DFT results

According to MACE-MPA-0 (machine-learned potential), orthorhombic CdMg$_3$CsP$_3$ in Pmm2 has a shear modulus (Hill average) of 18.39 GPa, a Young's modulus (Hill average) of 45.22 GPa, a Poisson's ratio (Hill average) of 0.229, a longitudinal speed of sound in a polycrystal of 3.967 km/s, a transverse speed of sound in a polycrystal of 2.351 km/s and an elastic Debye temperature of 262.9 K.
According to DFT (PBEsol), monoclinic ScS$_2$ in C2/m has a shear modulus (Hill average) of 38.57 GPa, a Young's modulus (Hill average) of 100.5 GPa, a Poisson's ratio (Hill average) of 0.302, a longitudinal speed of sound in a polycrystal of 6.537 km/s and a transverse speed of sound in a polycrystal of 3.479 km/s.
According to SevenNet-l3i5 (machine-learned potential), orthorhombic SnCdCu$_2$Te$_4$ in Ama2 has a shear modulus (Hill average) of 14.08 GPa, a Young's modulus (Hill average) of 37.97 GPa, a Poisson's ratio (Hill average) of 0.348, a longitudinal speed of sound in a polycrystal of 3.224 km/s, a transverse speed of sound in a polycrystal of 1.555 km/s and an elastic Debye temperature of 165.7 K.
According to PET-MAD-S 1.6 (machine-learned potential), orthorhombic SnCaBaAs$_2$ in Cmc2$_1$ has a shear modulus (Hill average) of 20.52 GPa, a Young's modulus (Hill average) of 52.18 GPa, a Poisson's ratio (Hill average) of 0.271, a longitudinal speed of sound in a polycrystal of 3.671 km/s, a transverse speed of sound in a polycrystal of 2.057 km/s and an elastic Debye temperature of 218.1 K.
At the MACE-MPA-0 (machine-learned potential) level, orthorhombic PtCa$_2$O$_4$ in Cmmm shows a shear modulus (Hill average) of 47.82 GPa, a Young's modulus (Hill average) of 123.1 GPa, a Poisson's ratio (Hill average) of 0.287, a longitudinal speed of sound in a polycrystal of 5.393 km/s, a transverse speed of sound in a polycrystal of 2.945 km/s and an elastic Debye temperature of 400.1 K.
According to PET-OMAD-S+D3(BJ) (machine-learned potential), trigonal ZrHf$_2$S$_5$Se in P3m1 has a shear modulus (Hill average) of 33.18 GPa, a Young's modulus (Hill average) of 80.77 GPa, an elastic constant C11 of 135.4 GPa, an elastic constant C12 of 27.90 GPa, an elastic constant C13 of 17.07 GPa and an elastic constant C33 of 64.02 GPa.
According to EAM (force field), Mo3Cu in Pm-3n has a shear modulus (Hill average) of 95.81 GPa, a Young's modulus (Hill average) of 247.5 GPa, an elastic constant C11 of 381.4 GPa, an elastic constant C12 of 106.3 GPa, an elastic constant C44 of 74.96 GPa and a Poisson's ratio (Hill average) of 0.292.
At the r²SCAN+D3(BJ) level, tetragonal carbon diselenide in P4$_2$/mnm shows a shear modulus (Hill average) of 2.11 GPa, a Young's modulus (Hill average) of 5.59 GPa, an elastic constant C11 of 6.29 GPa, an elastic constant C12 of 3.94 GPa and an elastic constant C13 of 5.50 GPa.
According to PET-OMAD-S (machine-learned potential), orthorhombic PbV$_3$ in Cmcm has a shear modulus (Hill average) of 62.33 GPa, a Young's modulus (Hill average) of 160.2 GPa, a Poisson's ratio (Hill average) of 0.285, a longitudinal speed of sound in a polycrystal of 4.652 km/s, a transverse speed of sound in a polycrystal of 2.551 km/s and an elastic Debye temperature of 338.8 K.
According to PET-MAD-S 1.6 (machine-learned potential), orthorhombic AlCd$_2$NS$_2$ in Cmc2$_1$ has a shear modulus (Hill average) of 31.86 GPa, a Young's modulus (Hill average) of 85.69 GPa, a Poisson's ratio (Hill average) of 0.345, a longitudinal speed of sound in a polycrystal of 5.296 km/s, a transverse speed of sound in a polycrystal of 2.578 km/s and an elastic Debye temperature of 322.9 K.
According to MACE-MPA-0 (machine-learned potential), tetragonal Ni$_9$Fe$_2$As in P4/mmm has a shear modulus (Hill average) of 83.29 GPa, a Young's modulus (Hill average) of 219.6 GPa, an elastic constant C11 of 280.7 GPa, an elastic constant C12 of 160.4 GPa, an elastic constant C13 of 160.8 GPa and an elastic constant C33 of 286.1 GPa.
According to PET-OMat-S (machine-learned potential), tetragonal MnCrV$_4$ in P4/mmm has a shear modulus (Hill average) of 59.02 GPa, a Young's modulus (Hill average) of 161.5 GPa, an elastic constant C11 of 350.2 GPa, an elastic constant C12 of 134.3 GPa, an elastic constant C13 of 135.2 GPa and an elastic constant C33 of 331.2 GPa.
According to PET-OMAD-S (machine-learned potential), orthorhombic Rh$_2$CoSe$_2$O$_2$ in Imma has a shear modulus (Hill average) of 44.55 GPa, a Young's modulus (Hill average) of 122.4 GPa, a Poisson's ratio (Hill average) of 0.374, a longitudinal speed of sound in a polycrystal of 5.234 km/s, a transverse speed of sound in a polycrystal of 2.348 km/s and an elastic Debye temperature of 332.4 K.
At the DFT (PBEsol) level, CaFeSb2O6 in R3 shows a shear modulus (Hill average) of 30.83 GPa, a Young's modulus (Hill average) of 81.57 GPa, an elastic constant C11 of 196.8 GPa, an elastic constant C12 of 127.4 GPa, an elastic constant C13 of 70.73 GPa and an elastic constant C33 of 50.26 GPa.
According to PET-OMat-S (machine-learned potential), tetragonal Al$_2$CoAu$_2$MnTi$_2$ in P$\bar{4}$m2 has a shear modulus (Hill average) of 49.70 GPa, a Young's modulus (Hill average) of 133.2 GPa, an elastic constant C11 of 169.0 GPa, an elastic constant C12 of 119.8 GPa, an elastic constant C13 of 119.7 GPa and an elastic constant C33 of 201.3 GPa.
In the lab, CdGeO3 (garnet) shows a longitudinal speed of sound of 5.77 km/s (polycrystal, sample density 6.50 g/cm3). In the lab, CdGeO3 (phase not stated) shows a transverse speed of sound of 2.44 km/s (polycrystal, complex structure, not garnet, bulk density 5.71 g/cm3). According to SevenNet-l3i5 (machine-learned potential), rhombohedral cadmium metagermanate in R$\bar{3}$c has a shear modulus (Hill average) of 68.99 GPa, a Young's modulus (Hill average) of 183.8 GPa, a Poisson's ratio (Hill average) of 0.332, a longitudinal speed of sound in a polycrystal of 6.199 km/s, a transverse speed of sound in a polycrystal of 3.106 km/s and an elastic Debye temperature of 468.9 K.
At the PET-MAD-S 1.6 (machine-learned potential) level, wurtzite MgTe in P63mc shows a shear modulus (Hill average) of 13.41 GPa, a Young's modulus (Hill average) of 35.67 GPa, an elastic constant C11 of 54.09 GPa, an elastic constant C12 of 27.36 GPa, an elastic constant C13 of 23.19 GPa and an elastic constant C33 of 59.32 GPa.
According to PET-OMat-S (machine-learned potential), monoclinic Mg$_5$SrSe$_6$ in C2/m has a shear modulus (Hill average) of 35.03 GPa, a Young's modulus (Hill average) of 86.36 GPa, a Poisson's ratio (Hill average) of 0.233, a longitudinal speed of sound in a polycrystal of 4.908 km/s, a transverse speed of sound in a polycrystal of 2.896 km/s and an elastic Debye temperature of 337.8 K.
At the SevenNet-0 (machine-learned potential) level, Zn2HfSiO6 in R3 shows a shear modulus (Hill average) of 93.89 GPa, a Young's modulus (Hill average) of 247.1 GPa, an elastic constant C11 of 394.1 GPa, an elastic constant C12 of 188.0 GPa, an elastic constant C13 of 149.5 GPa and an elastic constant C33 of 289.6 GPa.
According to DFT (r2SCAN), tetragonal AlB$_4$N$_5$ in I$\bar{4}$ has a shear modulus (Hill average) of 280.9 GPa, a Young's modulus (Hill average) of 659.9 GPa, an elastic constant C11 of 669.5 GPa, an elastic constant C12 of 141.8 GPa and an elastic constant C13 of 195.7 GPa.
According to PET-OMat-S (machine-learned potential), rhombohedral AlB$_6$As$_7$ in R3 has a shear modulus (Hill average) of 93.46 GPa, a Young's modulus (Hill average) of 220.3 GPa, an elastic constant C11 of 246.9 GPa, an elastic constant C12 of 49.62 GPa, an elastic constant C13 of 43.31 GPa and an elastic constant C33 of 261.9 GPa.
According to MACE-MPA-0 (machine-learned potential), tetragonal AgCo in P4/nmm has a shear modulus (Hill average) of 39.85 GPa, a Young's modulus (Hill average) of 106.6 GPa, an elastic constant C11 of 181.2 GPa, an elastic constant C12 of 56.84 GPa, an elastic constant C13 of 94.92 GPa and an elastic constant C33 of 127.6 GPa.
According to MACE-MPA-0 (machine-learned potential), hexagonal PbTiScN in P$\bar{6}$m2 has a shear modulus (Hill average) of 57.02 GPa, a Young's modulus (Hill average) of 140.7 GPa, a highest zone-centre vibration of the computed cell of 397.5 cm⁻¹, an energy relative to the P-3m1 order with 0% unlike pairs of -23.29 meV/atom, a Poisson's ratio (Hill average) of 0.234 and a longitudinal speed of sound in a polycrystal of 4.563 km/s.
At the DFT (PBEsol) level, orthorhombic PdK$_2$S$_2$ in Immm shows a shear modulus (Hill average) of 19.12 GPa, a Young's modulus (Hill average) of 48.99 GPa, a Poisson's ratio (Hill average) of 0.281, a longitudinal speed of sound in a polycrystal of 4.233 km/s and a transverse speed of sound in a polycrystal of 2.337 km/s.
At the rVV10 level, orthorhombic ZrSPo in Pnma shows a shear modulus (Hill average) of 14.41 GPa, a Young's modulus (Hill average) of 37.15 GPa and a Poisson's ratio (Hill average) of 0.288.
According to PET-OMat-S (machine-learned potential), Zn3Hg2STe4 in R3m has a shear modulus (Hill average) of 15.89 GPa, a Young's modulus (Hill average) of 42.06 GPa, an elastic constant C11 of 60.46 GPa, an elastic constant C12 of 29.57 GPa, an elastic constant C13 of 25.11 GPa and an elastic constant C33 of 78.57 GPa.
At the PET-OMat-S (machine-learned potential) level, pyrite-type PbO2 in Pa-3 shows a shear modulus (Hill average) of 55.72 GPa, a Young's modulus (Hill average) of 146.1 GPa, an elastic constant C11 of 192.1 GPa, an elastic constant C12 of 97.23 GPa, an elastic constant C44 of 62.04 GPa and a Poisson's ratio (Hill average) of 0.311.
At the MACE-MPA-0 (machine-learned potential) level, orthorhombic PbGaMg$_4$ in Imma shows a shear modulus (Hill average) of 18.71 GPa, a Young's modulus (Hill average) of 48.11 GPa, a highest zone-centre vibration of the computed cell of 223.9 cm⁻¹, an energy relative to the P4/mmm order of -1.070 meV/atom, a Poisson's ratio (Hill average) of 0.285 and a longitudinal speed of sound in a polycrystal of 3.880 km/s.
According to DFT (r2SCAN), trigonal cesium nitrite in P3$_1$21 has a shear modulus (Hill average) of 7.41 GPa, a Young's modulus (Hill average) of 19.68 GPa, an elastic constant C11 of 30.75 GPa, an elastic constant C12 of 12.70 GPa and an elastic constant C13 of 13.45 GPa.
According to PET-OMat-S (machine-learned potential), orthorhombic VMo$_3$ in Cmcm has a shear modulus (Hill average) of 94.25 GPa, a Young's modulus (Hill average) of 249.4 GPa, a Poisson's ratio (Hill average) of 0.323, a longitudinal speed of sound in a polycrystal of 6.238 km/s, a transverse speed of sound in a polycrystal of 3.189 km/s and an elastic Debye temperature of 429.6 K.
According to PET-OMat-S (machine-learned potential), orthorhombic ZrLuSi$_2$ in Amm2 has a shear modulus (Hill average) of 72.74 GPa, a Young's modulus (Hill average) of 180.7 GPa, a Poisson's ratio (Hill average) of 0.242, a longitudinal speed of sound in a polycrystal of 5.494 km/s, a transverse speed of sound in a polycrystal of 3.204 km/s and an elastic Debye temperature of 397.3 K.
At the MACE-MPA-0 (machine-learned potential) level, tetragonal NiMnYP$_2$ in I$\bar{4}$m2 shows a shear modulus (Hill average) of 72.30 GPa, a Young's modulus (Hill average) of 179.8 GPa, an elastic constant C11 of 237.3 GPa, an elastic constant C12 of 76.12 GPa, an elastic constant C13 of 72.12 GPa and an elastic constant C33 of 156.5 GPa.